Calculated properties

* low-density amorphous InGaZnO4 (5.24 g/cm³), O atom (bonded to 3 In and 1 Zn; 3.75 Å from the defect) at interstitial H (charge -1; as a hydroxyl; nearest metals Zn at 2.3 Å, Zn at 2.6 Å, In at 2.9 Å, In at 3.0 Å and In at 3.3 Å): r²SCAN (remark: such values missed their lab check; a learned potential made the glass; metals trap two of the electrons, and in HSE06 such forms are almost never as stable as charge +1) ¹⁷O quadrupolar coupling constant C_Q 2.66 MHz, asymmetry ηQ of the quadrupole coupling tensor 0.77
* methylated amorphous SiO2 (a model of SiOCH), with 2.8 Si-CH3 and 1.4 OH per nm², SiH3Cl adsorbed, 1.45 nm² cell: r²SCAN+rVV10 (remark: one patch of a glass that a learned potential made; the slab may have a lower form) Δμ per cell on adsorption (positive for positive end outward) -0.08 e Å, zero-point energy correction to the adsorption energy 0.03 eV, ΔS_ads (harmonic, 250 °C, 1 bar) -134 J/(mol K)